Computed values

With r²SCAN, we obtain for OsVTa₆ (I4/mmm) a field gradient Vzz (V) of -2.17 ×10²¹ V/m², a field gradient's asymmetry (V) of 0.00, a quadrupole coupling size (V) of 2.72 MHz and a highest NQR line (V) of 0.584 MHz. With r2SCAN+rVV10, we obtain for TiCrBa₂Se₆ (P3̄m1) a field gradient Vzz (Ba) of 4.91 ×10²¹ V/m², a field gradient's asymmetry (Ba) of 0.00, a quadrupole coupling size (Ba) of 28.0 MHz, a highest NQR line (Ba) of 14.0 MHz, a field gradient Vzz (Cr) of -1.00 ×10²¹ V/m² and a field gradient's asymmetry (Cr) of 0.01. Calculations on Ga₃V₂Hf₄C₃ (C2/c) with r²SCAN yield a field gradient Vzz (V) of 2.19 ×10²¹ V/m², a field gradient's asymmetry (V) of 0.54, a quadrupole coupling size (V) of 2.75 MHz and a highest NQR line (V) of 0.571 MHz. With r2SCAN+U, we obtain for Eu2Co(SO4)2(TeO3)2 (P-1) a field gradient Vzz (Co) of -10.7 ×10²¹ V/m², a field gradient's asymmetry (Co) of 0.77, a quadrupole coupling size (Co) of 109 MHz, a highest NQR line (Co) of 21.8 MHz, a field gradient Vzz (Te) of -48.2 ×10²¹ V/m² and a field gradient's asymmetry (Te) of 0.15. Calculations on ordered SrIr₂Sn₀.₅Ge₁.₅ (P4̄m2) with r²SCAN yield a field gradient Vzz (Sr) of 2.52 ×10²¹ V/m², a field gradient's asymmetry (Sr) of 0.19, a quadrupole coupling size (Sr) of 18.6 MHz, a highest NQR line (Sr) of 3.09 MHz, a field gradient Vzz (Sn) of -12.4 ×10²¹ V/m² and a field gradient's asymmetry (Sn) of 0.00. Calculations on GaPt₂Si₂ (P6₃/mmc) with r²SCAN yield a field gradient Vzz (Ga) of 5.93 ×10²¹ V/m², a field gradient's asymmetry (Ga) of 0.00, a quadrupole coupling size (Ga) of 24.5 MHz, a highest NQR line (Ga) of 12.3 MHz, a field gradient Vzz (Si) of -0.92 ×10²¹ V/m² and a field gradient's asymmetry (Si) of 0.00. With r²SCAN, we obtain for Zr6MoRh5 (Cmmm) a field gradient Vzz (Mo) of -0.75 ×10²¹ V/m², a field gradient's asymmetry (Mo) of 0.49, a quadrupole coupling size (Mo) of 0.400 MHz and a highest NQR line (Mo) of 0.115 MHz. Calculations on Co₃La₆Te (P2₁/m) with r²SCAN yield a field gradient Vzz (Te) of -7.20 ×10²¹ V/m² and a field gradient's asymmetry (Te) of 0.95. Calculations on ReCs₅O₆ (C2/m) with r²SCAN yield a field gradient Vzz (Re) of 4.04 ×10²¹ V/m², a field gradient's asymmetry (Re) of 0.24, a quadrupole coupling size (Re) of 189 MHz and a highest NQR line (Re) of 56.2 MHz. With r2SCAN+U, we obtain for Na2UNpO6 (P21/c) a field gradient Vzz (Na) of -0.76 ×10²¹ V/m², a field gradient's asymmetry (Na) of 0.10, a quadrupole coupling size (Na) of 1.90 MHz and a highest NQR line (Na) of 0.951 MHz. Calculations on C₁₀H₁₃N₂O₇Re (P1̄) with r2SCAN+rVV10 yield a field gradient Vzz (Re) of 9.76 ×10²¹ V/m², a field gradient's asymmetry (Re) of 0.50, a quadrupole coupling size (Re) of 458 MHz and a highest NQR line (Re) of 131 MHz. With r²SCAN, we obtain for CeNi5In (P63/mmc) a field gradient Vzz (In) of -3.71 ×10²¹ V/m², a field gradient's asymmetry (In) of 0.00, a quadrupole coupling size (In) of 69.3 MHz and a highest NQR line (In) of 11.5 MHz. With r2SCAN+rVV10, we obtain for CeRb₂I₄Br₂ (C2/m) a field gradient Vzz (I) of 11.9 ×10²¹ V/m², a field gradient's asymmetry (I) of 0.53, a quadrupole coupling size (I) of 198 MHz, a highest NQR line (I) of 56.6 MHz, a field gradient Vzz (Br) of 7.09 ×10²¹ V/m² and a field gradient's asymmetry (Br) of 0.73. With r²SCAN, we obtain for Ba₇GeB₆O₁₈ (R3̄) a field gradient Vzz (Ge) of -0.43 ×10²¹ V/m², a field gradient's asymmetry (Ge) of 0.00, a quadrupole coupling size (Ge) of 2.05 MHz, a highest NQR line (Ge) of 0.342 MHz, a field gradient Vzz (B) of 2.54 ×10²¹ V/m² and a field gradient's asymmetry (B) of 0.39. With r²SCAN, we obtain for RuFeYP₂ (I4̄m2) a field gradient Vzz (Y) of -3.50 ×10²¹ V/m², a field gradient's asymmetry (Y) of 0.00, a field gradient Vzz (Fe) of -1.87 ×10²¹ V/m², a field gradient's asymmetry (Fe) of 0.00, a field gradient Vzz (Ru) of 1.17 ×10²¹ V/m² and a field gradient's asymmetry (Ru) of 0.00. With r2SCAN+U, we obtain for Nb₂Ti₂SrO₆ (P4/mmm) a field gradient Vzz (Sr) of -1.24 ×10²¹ V/m², a field gradient's asymmetry (Sr) of 0.00, a quadrupole coupling size (Sr) of 9.16 MHz, a highest NQR line (Sr) of 1.53 MHz, a field gradient Vzz (Ti) of -5.36 ×10²¹ V/m² and a field gradient's asymmetry (Ti) of 0.00. With r2SCAN+rVV10, we obtain for BiAgKCl₆ (C2) a field gradient Vzz (Bi) of 16.8 ×10²¹ V/m², a field gradient's asymmetry (Bi) of 0.18, a quadrupole coupling size (Bi) of 172 MHz and a highest NQR line (Bi) of 28.5 MHz. Calculations on SnTa₃B₂ (P6₃/mmc) with r²SCAN yield a field gradient Vzz (Sn) of -24.0 ×10²¹ V/m², a field gradient's asymmetry (Sn) of 0.00, a field gradient Vzz (B) of 0.13 ×10²¹ V/m², a field gradient's asymmetry (B) of 0.00, a quadrupole coupling size (B) of 0.132 MHz and a highest NQR line (B) of 0.066 MHz. Calculations on GaRhNb₂ (Pmmm) with r²SCAN yield a field gradient Vzz (Nb) of -3.26 ×10²¹ V/m², a field gradient's asymmetry (Nb) of 0.16, a quadrupole coupling size (Nb) of 25.2 MHz, a highest NQR line (Nb) of 4.19 MHz, a field gradient Vzz (Rh) of -3.38 ×10²¹ V/m² and a field gradient's asymmetry (Rh) of 0.64. With r²SCAN, we obtain for Sr6RuIr2O12 (C2/m) a field gradient Vzz (Ru) of -3.41 ×10²¹ V/m², a field gradient's asymmetry (Ru) of 0.00, a quadrupole coupling size (Ru) of 37.9 MHz and a highest NQR line (Ru) of 11.4 MHz. Calculations on CuSrSb (I4₁md) with r2SCAN+rVV10 yield a field gradient Vzz (Sr) of -1.93 ×10²¹ V/m², a field gradient's asymmetry (Sr) of 0.93, a quadrupole coupling size (Sr) of 14.3 MHz, a highest NQR line (Sr) of 2.20 MHz, a field gradient Vzz (Cu) of 8.84 ×10²¹ V/m² and a field gradient's asymmetry (Cu) of 0.02. Calculations on Ga₄Ru₅W (P4/mmm) with r²SCAN yield a field gradient Vzz (W) of 14.9 ×10²¹ V/m² and a field gradient's asymmetry (W) of 0.00. Calculations on TcCs₂F₆ (P3̄m1) with r²SCAN yield a field gradient Vzz (Cs) of 1.09 ×10²¹ V/m², a field gradient's asymmetry (Cs) of 0.00, a quadrupole coupling size (Cs) of 0.090 MHz, a highest NQR line (Cs) of 0.019 MHz, a field gradient Vzz (Tc) of 1.65 ×10²¹ V/m² and a field gradient's asymmetry (Tc) of 0.00. Calculations on RhZn2 (Pnma) with r²SCAN yield a field gradient Vzz (Rh) of -2.51 ×10²¹ V/m² and a field gradient's asymmetry (Rh) of 0.75.